formula  case  theory  remark  energy above the bulk P42/mnm rutile phase [meV per cation]
freestanding (101)-oriented rutile TiO2 (P42/mnm) film 4 cation layers thick  zero adsorbate coverage  HSE06 on r²SCAN+rVV10 geometries  not checked against measurements; these methods wrongly put other TiO2 phases below rutile  424.8